First-principles data

When the reaction C2H6ClOSi* + H* → C2H7ClOSi at a full inhibitor layer of dichlorodimethylsilane (bound by SiMe2Cl2 + H* → SiC2H6Cl* + HCl; 2.8 per nm²) on non-crystalline SiO₂ with 4.1 surface OH groups per square nanometer (1.45 nm² surface unit cell) is calculated with transition-state theory on ωB97M-V//r2SCAN+rVV10 (remark: r2SCAN+rVV10 missed its lab check on layers' densities and losses; one patch of a glass that a learned potential made; the loss may only thin the layer; the slab has a lower form), the log₁₀ of the net reaction rate per surface site (s⁻¹) at 150 °C, side reactions ignored is -10.7, the log₁₀ of the net reaction rate per surface site (s⁻¹) at 250 °C, side reactions ignored is -5.8, the log₁₀ of the net reaction rate per surface site (s⁻¹) at 350 °C, side reactions ignored is -2.8 and the log₁₀ of the net reaction rate per surface site (s⁻¹) at 450 °C, side reactions ignored is -0.7. We ran transition-state theory on HSE06-D3(BJ)//r2SCAN+rVV10 on the reaction Hf(NMe2)4 → HfC8H24N4(H)* (in which the surface's O-H bond parts, with what it took from the surface in brackets; Hf(NMe2)4 = tetrakis(dimethylamido)hafnium) at a full inhibitor layer of trimethoxy(phenyl)silane (bound by SiPh(OMe)3 + H* → SiC8H11O2* + CH4O; 2.5 per nm²) on non-crystalline HfO₂ with 6.7 surface OH groups per square nanometer (1.19 nm² surface unit cell, gas-phase pressure of 10 Pa) (remark: not checked against measurements; a product has no bond to the surface, and might desorb; a surface atom is drawn up, over an unknown barrier; an unconfirmed saddle; one patch of a glass that a learned potential made; the product can fall back, so it assumes a further step that takes 1 s; with estimated vibrations) and found that its log₁₀ of the net reaction rate per surface site (s⁻¹) at 150 °C, side reactions ignored is -32.6, its log₁₀ of the net reaction rate per surface site (s⁻¹) at 250 °C, side reactions ignored is -30.3 and its log₁₀ of the net reaction rate per surface site (s⁻¹) at 350 °C, side reactions ignored is -28.8. We ran transition-state theory on optB88-vdW//r2SCAN+rVV10 on the reaction MoO2Br2 → MoO2Br2* (between the inhibitors) at a full inhibitor layer of bis(dimethylamino)dimethylsilane (bound by SiMe2(NMe2)2 → SiC6H17N2* + ½ H2; 2.0 per nm²) on clean Mo(110) (1.54 nm² surface unit cell, gas-phase pressure of 10 Pa) (remark: not checked against measurements; from a constrained structure, not a true saddle; the adsorbed precursor is ionized, so this holds only at about one per cell; the inhibitors move aside, over an unknown barrier; the top may be a constrained point on the way into the layer; with estimated vibrations) and found that its log₁₀ of the net reaction rate per surface site (s⁻¹) at 250 °C, side reactions ignored is 4.1, its log₁₀ of the net reaction rate per surface site (s⁻¹) at 400 °C, side reactions ignored is 4.1 and its log₁₀ of the net reaction rate per surface site (s⁻¹) at 550 °C, side reactions ignored is 4.0. When the reaction Si-H* + SiMe3(NMe2) → Si-NMe2* + SiHMe3 (SiMe3(NMe2) = (dimethylamino)trimethylsilane) on β-Si₃N₄(0001) with a mixed termination of Si-H at 6.0 nm⁻² and NH at 6.0 nm⁻² (1.50 nm² surface unit cell, gas-phase pressure of 10 Pa) is calculated with transition-state theory on r2SCAN+rVV10 (remark: this method missed its lab check on sticking probabilities; with estimated vibrations), the log₁₀ of the net reaction rate per surface site (s⁻¹) at 150 °C, side reactions ignored is -23.4, the log₁₀ of the net reaction rate per surface site (s⁻¹) at 250 °C, side reactions ignored is -19.6, the log₁₀ of the net reaction rate per surface site (s⁻¹) at 350 °C, side reactions ignored is -17.0 and the log₁₀ of the net reaction rate per surface site (s⁻¹) at 450 °C, side reactions ignored is -15.0. When the reaction HfCp(OMe)3 → C8H13HfO3* + H* (by C-H scission; HfCp(OMe)3 = (cyclopentadienyl)trimethoxohafnium) at a full inhibitor layer of aniline (bound by aniline → C6H6N* + ½ H2; 1.9 per nm²), less one molecule per cell, on clean Ru(0001) (1.57 nm² surface unit cell, gas-phase pressure of 10 Pa) is calculated with transition-state theory on r2SCAN+rVV10 (remark: not checked against measurements; assumes that the H is carried off; with estimated vibrations), the log₁₀ of the net reaction rate per surface site (s⁻¹) at 150 °C, side reactions ignored is 4.1, the log₁₀ of the net reaction rate per surface site (s⁻¹) at 250 °C, side reactions ignored is 4.1 and the log₁₀ of the net reaction rate per surface site (s⁻¹) at 350 °C, side reactions ignored is 4.1. When the reaction O-H* + MoO2Cl2 → O-MoO2Cl* + HCl at a full inhibitor layer of bis(dimethylamino)dimethylsilane (bound by SiMe2(NMe2)2 + H* → SiC4H12N* + C2H7N; 3.1 per nm²) on non-crystalline Ta₂O₅ with 4.7 surface OH groups per square nanometer (1.27 nm² surface unit cell, gas-phase pressure of 10 Pa) is calculated with transition-state theory on r2SCAN+rVV10 (remark: not checked against measurements; an unconfirmed saddle; one patch of a glass that a learned potential made; the separated products may be too high; the slab has a lower form; with estimated vibrations), the log₁₀ of the net reaction rate per surface site (s⁻¹) at 250 °C, side reactions ignored is -5.3, the log₁₀ of the net reaction rate per surface site (s⁻¹) at 400 °C, side reactions ignored is -4.4 and the log₁₀ of the net reaction rate per surface site (s⁻¹) at 550 °C, side reactions ignored is -3.7. When the reaction MoCl5 → MoCl4* + Cl* at a full inhibitor layer of 1,3-dimethylimidazol-2-ylidene (bound by IMe → C5H7N2* + ½ H2; 3.4 per nm²) on bare W(110) (1.48 nm² cell, gas at 10 Pa) is calculated with transition-state theory on optB88-vdW//r2SCAN+rVV10 (remark: not checked against measurements; an unconfirmed saddle; the inhibitors move aside, over an unknown barrier; the product can fall back, so it assumes a further step that takes 1 s; with estimated vibrations), the log₁₀ of the net reaction rate per surface site (s⁻¹) at 250 °C, side reactions ignored is 2.4, the log₁₀ of the net reaction rate per surface site (s⁻¹) at 400 °C, side reactions ignored is 2.1 and the log₁₀ of the net reaction rate per surface site (s⁻¹) at 550 °C, side reactions ignored is 1.9. When the reaction O-H* + MoCl5 → O-MoCl4* + HCl at a full inhibitor layer of (dimethylamino)trimethylsilane (bound by SiMe3(NMe2) + H* → SiC3H9* + C2H7N; 3.0 per nm²), less one molecule per cell, on hydroxylated m-ZrO₂(-111) surface (4.5 bridging OH/nm²) (1.33 nm² surface unit cell, gas-phase pressure of 10 Pa) is calculated with transition-state theory on optB88-vdW//r2SCAN+rVV10 (remark: not checked against measurements; from a constrained structure, not a true saddle; with estimated vibrations), the log₁₀ of the net reaction rate per surface site (s⁻¹) at 250 °C, side reactions ignored is 4.1, the log₁₀ of the net reaction rate per surface site (s⁻¹) at 400 °C, side reactions ignored is 4.1 and the log₁₀ of the net reaction rate per surface site (s⁻¹) at 550 °C, side reactions ignored is 4.0.